{"formula": "otherwise H-covered diamond(001)-2×1", "case": "reaction C2H2(g) → C2H2* (addition to dangling bonds; one C atom bonds to the bare site) at a bare C atom, a neighbouring C bears H, 1.01 nm² cell", "xc": "RPBE//r2SCAN+rVV10", "remark": "r2SCAN+rVV10 missed its lab check on barriers", "E_a from the adsorbed state [eV]": 0.46, "energy of the transition state above the separated reactants [eV]": 0.46, "energy barrier of the reverse step [eV]": 1.19}
{"formula": "amorphous Al2O3 surface carrying 7.2 × 10¹⁴ OH/cm²", "case": "band of the O-H stretch of OH bonded to two Al (the lower in wavenumber of 2 such; one mode per cell), in-plane cell area of 1.1 nm²", "xc": "r2SCAN+rVV10", "remark": "one small patch, and a learned potential made the glass", "avg. bond length (stretching bonds) [Å]": 0.966, "Cartesian force constant of the bonded pair projected onto the bond axis [eV/Å²]": 47.2}
{"formula": "hydroxylated monoclinic ZrO2(-111), with 4.5 bridging OH per nm²", "case": "C atom (bonded to H and 2 C; one of 3 alike) of intact adsorbed HfCp(NMe2)3, coverage 0.75 per nm²", "xc": "r2SCAN ΔSCF on r2SCAN+rVV10 geometries", "remark": "its lab check passed, but had no case like this; partly dissociated, with a bond stretched by over 18%; at best metastable, as a reacted form is lower; a bond of the surface opens", "E_B(C 1s) (adsorbate-free surface E_vac = 0, calibrated to one experimental line) [eV]": 288.24}
{"formula": "a-InGaZnO (In:Ga:Zn = 4:2:3)", "case": "O atom (neighbours Zn at 1.91 Å (which has 4 O), Zn at 1.97 Å (4 O), In at 2.15 Å (5 O), In at 2.36 Å (6 O); 2.5 Å from the defect) at an O vacancy with one H 3.5 Å away (charge 0; as H on metal; the missing O was bonded to 1 In, 1 Ga and 2 Zn; the metals nearest to the vacant site are In at 1.7 Å, In at 2.2 Å, In at 2.3 Å, Zn at 2.9 Å and Ga at 3.4 Å)", "xc": "LAK on r2SCAN geometries", "remark": "not checked against measurements; a learned potential made the glass; this form is never the stable one in HSE06", "contact hyperfine parameter for O-17 [MHz]": -25.0, "¹⁷O hyperfine coupling A_xx (smallest-magnitude principal value) [MHz]": -17.2, "intermediate-magnitude principal value of the ¹⁷O hyperfine tensor [MHz]": -17.3, "oxygen-17 principal hyperfine parameter A of largest magnitude [MHz]": -40.7}
{"formula": "HfF4(100) with one added HfF4 unit", "case": "reaction Hf* + 4 F* + HNMe2(g) → HfF3(NMe2)(g) + HF(g) at the added Hf atom (originally bonded to 6 F), 1.52 nm² cell", "xc": "ωB97M-V//r2SCAN+rVV10", "remark": "r2SCAN+rVV10 missed its lab check on which materials etch", "net reaction energy per atom removed [eV]": 3.26}
{"formula": "the gas-phase dissociative ionization e⁻ + Co(acac)(CO) → Co(acac)⁺ + CO + 2 e⁻", "case": "acac: acetylacetonato", "xc": "B2GP-PLYP-D3(BJ)//ωB97X-D3(BJ)", "remark": "not checked against measurements", "thermochemical threshold E_th(0 K) [eV]": 8.82}
{"formula": "HfZrO4", "sg": "Pc", "case": "Sb on Hf's site, net spin 1 μB at charge -2 and 0 μB at charge -3, in a metastable form at charge -2", "xc": "DD-r2SCAN", "remark": "one charge is never the lowest (negative U); the same atoms are lower as another defect", "configuration coordinate displacement ΔQ for the -2/-3 transition [amu^½ Å]": 4.66, "maximum atomic displacement between charge states -2 and -3 [Å]": 0.43}
{"formula": "decomposition of chemisorbed or physisorbed CHCCCH to surface-bound CHCCC and H on Al/Ru-terminated RuAl(110)", "xc": "r2SCAN+rVV10//rev-vdW-DF2", "remark": "not checked against measurements; the slab's lower magnetic state isn't used", "energy of reaction with all species adsorbed separately [eV]": -0.03}
{"formula": "C migration along the N-terminated Cu(111)/TiN(111) coincidence interface", "case": "4:3 surface unit cells, twist angle 30°, in-plane strain in TiN of -2.4% and -2.4%", "xc": "RPBE", "remark": "the same calculation in r2SCAN missed its lab check; an idealized interface", "activation enthalpy of diffusion in the [-101] direction, including any defect formation enthalpy [eV]": 1.02, "activation enthalpy of diffusion in the [1-21] direction, including any defect formation enthalpy [eV]": 1.02, "minimum activation energy over directions, referenced to bulk diffusion [eV]": -0.04, "Q_gb,min − Q_bulk + E_seg [eV]": -0.31}
{"formula": "a-InGaZnO (In:Ga:Zn = 3:1:1)", "case": "O atom (neighbours Ga at 1.84 Å (which has 4 O), In at 2.12 Å (5 O), In at 2.13 Å (6 O), In at 2.47 Å (6 O); 2.4 Å from the defect) at an O vacancy holding one H (charge +1; as H on metal; the missing O was bonded to 3 In; nearest metals In at 2.0 Å, In at 2.1 Å, In at 2.3 Å, Zn at 2.8 Å and Ga at 3.3 Å)", "xc": "r2SCAN ΔSCF", "remark": "not checked against measurements; a learned potential made the glass; includes a lasting rearrangement of the glass; without the cell's charged background, about 0.2 eV higher per unit of positive charge", "oxygen 1s core-level binding energy minus its mean value in the film without defects [eV]": 0.46}
{"formula": "Si(110), with one F on each top Si atom", "case": "etch step (*Si)SiF3 + Cl(g) → *Si• + SiClF3(g) (Cl• breaking the last Si-Si back bond; once the site has reacted with 2 F2), 1.25 nm² cell", "xc": "RPBE//r2SCAN+rVV10", "remark": "not checked against measurements; without the halogen atom's spin-orbit coupling", "adsorption energy of the unreacted molecule (negative = exothermic) [eV]": -0.02, "energy change of reaction, separated reactants to products after desorption [eV]": -4.63, "E(adsorbed products) − E(separated reactants) [eV]": -4.10}
{"formula": "substitutional Ag on the Cu site at the coincidence-site-lattice interface between Al-terminated θ-CuAl2(001) and bilayer graphene", "case": "area per solute 1.08 nm², commensurate at 3:20 surface cells, twist angle of 15°, in-plane strains of 3.5% and -0.4% in the graphene", "xc": "r2SCAN+rVV10", "remark": "not checked against measurements; an idealized interface, with no sites tried inside the graphene", "E_seg,FS (substitutional site in bulk CuAl2, solute on the CuAl2 fracture surface, negative if favourable) [eV]": -0.39}
{"formula": "monoclinic HfO2", "case": "pair made of fluorine incorporated on the oxygen sublattice and barium incorporated on the hafnium sublattice, charge 0, spin 1/2, on the O site with 3 Hf at a mean 2.08 Å, about C1 symmetry, nucleus: Hf with 8 O at 2.04 to 2.88 Å, 2.16 Å from the atom with the most spin", "xc": "r2SCAN on HSE06 geometries", "remark": "this charge is never the stable one; the isotropic part lacks core polarization", "A_iso(¹⁷⁷Hf) [MHz]": -9.96, "axial part (A∥ − A_iso)/2 of the ¹⁷⁷Hf hyperfine tensor [MHz]": -0.54}
{"formula": "bare rutile SnO2(110)", "case": "ordered monolayer of the phosphonic acid C7H9O3P (R-PO(OH)2 → RPO3H* + H*, R = benzyl, H* on a surface anion), 3.11 molecules per nm², 2 per cell", "xc": "BEEF-vdW on rev-vdW-DF2 geometries", "remark": "not checked against measurements; sensitive to the slab's thickness; a proton has passed between the heads, so the equation gives their average form", "per-molecule reaction energy ΔE_r (from the uncoated surface and gaseous reactant, ΔE_r < 0 favorable) [eV]": -2.94}
{"formula": "elementary step H2O2* → OOH* + H* on Rh(111) precovered with 1.9 cyclopentadienyl groups per nm²", "case": "in-plane cell area 1.57 nm²", "xc": "rev-vdW-DF2", "remark": "this method missed its lab check on clean surfaces' barriers; a reactant or product has no intact minimum; further bonds break past the saddle", "activation barrier relative to the adsorbed reactant [eV]": 0.54}
{"formula": "reaction Zr(N(CH3)2)3(Cp)* → Zr(N(CH3)2)3* + (Cp)* on Al-terminated D023-ZrAl3(110)", "xc": "RPBE//rev-vdW-DF2", "remark": "only an estimate, as no saddle converged", "transition-state energy relative to the gas-phase reactant [eV]": 1.55}
{"formula": "a-InGaZnO (In:Ga:Zn = 2:1:1)", "case": "O atom (neighbours Zn at 1.91 Å (which has 4 O), In at 2.09 Å (5 O), In at 2.16 Å (6 O), Ga at 2.31 Å (4 O); 2.34 Å from the defect) at an O vacancy (charge 0; the missing O was bonded to 1 In, 1 Ga and 2 Zn; nearest metals In at 1.5 Å, Ga at 1.8 Å, Zn at 1.8 Å, Zn at 2.8 Å and Ga at 3.7 Å), spectrum broadened by 1 eV, photon energies calibrated using the experimental ZnO peak", "xc": "LAK with a full core hole on r2SCAN geometries", "remark": "not checked against measurements; a learned potential made the glass", "O K-edge absorption cross section at the 1st of 4 peaks [Mb]": 0.95, "oxygen K-edge photoabsorption cross section at peak 2 of 4 [Mb]": 0.94, "peak absorption cross section σ_peak at the oxygen K edge (3rd peak out of 4) [Mb]": 0.58, "cross section at the 4th of 4 maxima in the O K-edge XANES [Mb]": 0.44}
{"formula": "clean (111) surface of iridium", "case": "band of the skeletal bend at N bonded to two C and two Ir (mixed with the antisymmetric Ir-N stretch of N bonded to two C and two Ir; skeletal bend at Ir bonded to 9 Ir and N; the 2nd highest in wavenumber of 3 such; one mode per cell) at the reacting site before the step NMe2* + H* → HNMe2 (earlier: HNMe2 dissociates at a bond to H), in-plane cell area of 1.0 nm²", "xc": "GGA-PBEsol", "remark": "such values missed their lab check in r2SCAN+rVV10", "harmonic frequency [1/cm]": 436}
{"formula": "IrAl", "sg": "Pm-3m, #221", "case": "cadmium diffusion by exchange with a vacancy, replacing aluminum, with an aluminum-site vacancy as its partner", "xc": "r2SCAN meta-GGA", "q_Bader(Cd) at the transition state [e]": 0.52, "transition-state cadmium magnetic moment [Bohr magnetons]": 0, "transition-state relaxation volume [Å^3]": 7.1, "minimum Cd-Ir distance at the transition state [Å]": 2.45}
{"formula": "a-InGaZnO (In:Ga:Zn = 5:1:3)", "case": "Zn atom (neighbours O at 1.94, 1.95 and 1.97 Å; H at 1.66 Å; nearest metal Zn at 2.77 Å; 1.66 Å from the defect) at an O vacancy holding two H (charge 0; as two H on metals; the missing O was bonded to 2 In and 2 Zn; nearest metals In at 2.1 Å, Zn at 2.3 Å, In at 2.4 Å, Zn at 2.6 Å and Zn at 3.7 Å)", "xc": "HSE06 ΔSCF on r2SCAN geometries", "remark": "not checked against measurements; a learned potential made the glass", "zinc 2p core-level binding energy minus its mean value in the film without defects [eV]": 0.28}
{"formula": "complex of one nitrogen vacancy and 2 hydrogen atoms near the interface of Al2SiO5 on GaN(0001)", "case": "at a depth of 1.5 Å in GaN, measured from interface 1 between its Ga face (0001) and Al2SiO5", "xc": "HSE06 hybrid DFT", "remark": "one site in one model; the defect moves or rebonds away from this site", "total spin moment in charge state +3 [Bohr magnetons]": 0.00}
{"formula": "polar orthorhombic (Pca21) ZrO2 with Ba on 6.25% of the cation sites and compensating vacancies on 3.12% of the O sites", "case": "(111) film at -2% biaxial strain, one quasi-random Zr30Ba2O62 cell, uniform polarization reversal through the tetragonal structure", "xc": "HSE06 on r2SCAN+rVV10 geometries", "remark": "not checked against measurements; the tetragonal structure is distorted; the reversed state isn't stable", "barrier for reaching the tetragonal structure [meV per formula unit]": 15.5}
{"formula": "regular Al-O bond near the interface of Al2O3-covered Si(001)", "case": "1.8 Å into the amorphous Al2O3 from interface 1, the upper (001) face of Si against Al2O3, total charge 0, reaction: Al-O + H2 → Al-H + H-O", "xc": "r2SCAN+rVV10 + transition-state theory with a kT/h prefactor", "remark": "one path at one site in one model; not checked against measurements", "log₁₀ of the forward reaction rate (s⁻¹) including zero-point energy at 125 °C": -6.1, "log₁₀ of the forward reaction rate (s⁻¹) including zero-point energy at 400 °C": 1.9, "log10 k_−1 (k_−1 in s⁻¹, reverse step, ZPE-corrected) at 125 °C": 8.2, "log10 k_−1 (k_−1 in s⁻¹, reverse step, ZPE-corrected) at 400 °C": 10.4}
{"formula": "amorphous Ga-Zn mixed oxide with a molar Ga-to-Zn ratio of 1:1", "case": "Zn atom (bonded to 4 O; 3.53 Å from the defect) (the lower in coupling of 2 such) at an O vacancy holding one H (charge -1; as H on metal; the missing O was bonded to 2 Ga and 1 Zn; nearest metals Ga at 1.7 Å, Ga at 2.0 Å, Zn at 2.2 Å, Ga at 3.6 Å and Ga at 3.6 Å)", "xc": "HSE06 on r2SCAN geometries", "remark": "such values missed their lab check; a learned potential made the glass; metals trap two of the electrons", "C_Q (e²qQ/h) of ⁶⁷Zn [MHz]": 10.0}
{"formula": "NbC", "sg": "Fm-3m, #225", "case": "indium diffusion by exchange with a vacancy, replacing carbon, with a carbon-site vacancy as its partner", "xc": "optB86b-vdW on r2SCAN geometries", "remark": "not checked against measurements", "impurity–vacancy binding energy (positive if attractive) [eV]": -0.06}
{"formula": "a-InGaZnO (In:Ga:Zn = 1:4:1)", "case": "Ga atom (neighbours O at 1.78, 1.86 and 1.89 Å; H at 1.53 Å; nearest metal Zn at 3.21 Å; 1.53 Å from the defect) at an O vacancy holding one H (charge -1; as H on metal; the missing O was bonded to 3 Ga; nearest metals Ga at 1.6 Å, Ga at 1.7 Å, Ga at 2.1 Å, Ga at 3.4 Å and Ga at 3.5 Å)", "xc": "r2SCAN meta-GGA", "remark": "not checked against measurements; a learned potential made the glass; metals trap two of the electrons, and in HSE06 such forms are almost never as stable as charge +1; without the cell's charged background, about 0.2 eV higher per unit of positive charge; with the core hole its sign may differ", "Ga 1s BE shift (initial state only) vs. mean Ga BE of the defect-free film [eV]": -0.40, "initial-state Ga 1s core-level shift (CLS) from the same atom's binding energy in the pristine structure [eV]": -0.40}
{"formula": "CCHCH2CHCCHCHCO* on Pt(111)", "xc": "rev-vdW-DF2", "remark": "this method missed its lab check", "reaction energy to form it from the gases CH4, H2O and H2 [eV]": 7.71}
{"formula": "splitting of chemisorbed CH2CHCH into adsorbed CHCHCH and a hydrogen adatom on Si-terminated Mo5Si3(110)", "xc": "RPBE//rev-vdW-DF2", "remark": "not checked against measurements", "energy of reaction with all species adsorbed separately [eV]": -0.04}
{"formula": "Hf atom at the coincidence-site interface of the (0001) face of Ru with the Al-terminated (0001) face of α-Al2O3", "case": "minimum-energy site, areal solute density 1/0.76 nm⁻², commensurate 3:1 surface cells, θ = 30°, ε(Al2O3) = -1.6%, -1.6%", "xc": "r2SCAN meta-GGA", "remark": "an idealized interface, with no sites tried inside the Al2O3; a lower structure may exist; a lower, rearranged form isn't counted", "r_min(Hf–Ru) measured from the solute [Å]": 2.66, "Hf solute charge from Bader analysis [e]": 1.65, "atomic volume of the Hf solute (Voronoi) [Å^3]": 14.4}
{"formula": "gaseous MoO(NMe2)2", "case": "name: bis(dimethylamido)oxomolybdenum", "xc": "binary-encounter-Bethe (BEB) theory on G0W0 levels//ωB97X-D3(BJ)", "remark": "not checked against measurements", "maximum total ionisation cross section by electron impact [Å²]": 24.8, "peak position of the electron-impact ionization cross section [eV]": 74}
{"formula": "Mo3Si", "sg": "Pm-3n, #223", "case": "platinum incorporated on the molybdenum sublattice, chemical potentials bounded by the elemental phases or spontaneous vacancy formation, competing compounds not considered", "xc": "PBEsol on r2SCAN geometries", "remark": "not checked against measurements", "dissolution energy of Pt from bulk Pt (Mo-rich) [eV]": 1.27, "dissolution energy of Pt from bulk Pt (Si-rich) [eV]": 0.78}
{"formula": "(100)-oriented Si0.5Ge0.5 (2×1 surface reconstruction, termination of 1 Cl/dimer atom)", "case": "one impact of a neutral 35 eV Ar atom, normal-incidence trajectory aimed 0.1 Å off the centre of the widest gap between topmost atoms, 1.85 Å from Ge 1.2 Å below the top and 0.23 Å from Ge 2.5 Å below the top, slab at 0 K", "xc": "r2SCAN molecular dynamics", "remark": "the slab is thin for this impact; one trajectory, not a mean", "final kinetic energy of the remaining atoms after 384 fs [eV]": 3.37, "rise in the system's potential energy when the run ends at 384 fs [eV]": 10.52, "energy transferred to the surrounding solid, modelled by damping, over the full 384 fs trajectory [eV]": 18.34}